formula & system & theory & remark & result \\
\hline
Pt(PF$_3$)/PtSi(011) (b < a < c setting, Si-terminated) with 12.7 Pt/nm² preadsorbed & slab cell with a surface area of 1.58 nm² & optB88-vdW//rev-vdW-DF2 & the same calculation in rev-vdW-DF2 missed its lab check on clean surfaces; the surface itself rearranges; the layer rearranges into a lower form than its reference; an adsorbed state may be short-lived; the layer is metastable & formation energy ΔE$_f$ with respect to solid platinum and gaseous HF, PH$_3$ and H$_2$ -3.03 eV; shift in adsorption energy vs. the clean surface (positive if weaker) -0.12 eV \\
a-In–Ga–Zn–O with cation ratio In:Ga:Zn = 2:1:2 & O atom (bonded to 1 Ga and 3 Zn; 2.88 Å from the defect) at an O vacancy with one H 3.2 Å away (charge -1; as H on metal; the missing O was bonded to 1 In, 1 Ga and 2 Zn; the metals nearest to the vacant site are Ga at 1.5 Å, In at 1.9 Å, Zn at 2.2 Å, In at 3.0 Å and In at 3.6 Å) & LAK on r2SCAN geometries & such values missed their lab check; a learned potential made the glass; metals trap two of the electrons, and in HSE06 such forms are almost never as stable as charge +1 & ¹⁷O quadrupole coupling C_Q (eQV_zz/h) -2.61 MHz \\
elementary step HCOOH* → COOH* + H* on CO-covered Mo(110) with 7.1 preadsorbed CO per nm² & slab cell with a surface area of 1.12 nm² & optB88-vdW//rev-vdW-DF2 & not checked against measurements & reaction energy at infinite separation of the adsorbed species -0.47 eV \\
the gas-phase ion-pair formation e⁻ + GaH(NMe2) → GaH⁻ + NMe2⁺ (rearranged) + e⁻ & - & B2GP-PLYP-D3(BJ)//ωB97X-D3(BJ) & not checked against measurements & thermochemical threshold at 0 K 7.40 eV \\
fivefold-coordinated site on FeF$_3$(01$\bar{1}$2) & reaction FeCl* + F* + SiCl4(g) → FeCl2* + SiFCl3(g) at a top Fe atom (originally bonded to 5 F), 1.33 nm² slab cell & HSE06-D3(BJ)//r2SCAN+rVV10 & not checked against measurements; a state may be metastable & reaction energy of the ligand's uptake -0.15 eV \\
4-layer stack of WSi2N4 in AbBcBbA BcCaCcB CaAbAaC AbBcBbA stacking & stacking listed bottom to top, anions in uppercase & optB86b-vdW & not checked against measurements; this method probably binds layers somewhat too strongly & binding energy per interface between layers 27.57 meV/Å² \\
OCH$_3$-terminated α-cristobalite SiO$_2$(101) at 4.9 OCH$_3$ nm⁻² & etch step (*O)3Si(OCH3) + HF(g) + NH3(g) → (*O)2SiF(OCH3) + *OH + NH3(g) (HF breaking the Si-O back bond, with NH3 as the proton's relay), A$_{cell}$ = 1.63 nm² & r2SCAN+rVV10 & - & theoretical band gap of the thin slab before the reaction step, including surface states 6.24 eV; theoretical band gap E$_g$ of the thin slab after reaction (surface states included, any gas-phase product removed) 6.16 eV \\
baddeleyite-type HfO$_2$ & Li-La pair (Li$_\text{i}$–La$_\text{Hf}$), charge +2, spin 1, about C1 symmetry, nucleus: Li with 5 O at 1.80 to 2.26 Å and 3 Hf at 2.51 to 2.78 Å, part of the defect, 2.03 Å from the atom with the most spin & hybrid DFT (HSE06) & - & ⁷Li principal hyperfine coupling constant of smallest magnitude -0.74 MHz; A(⁷Li) principal value (middle in magnitude) -2.24 MHz; ⁷Li A-tensor eigenvalue with the largest absolute value -3.93 MHz \\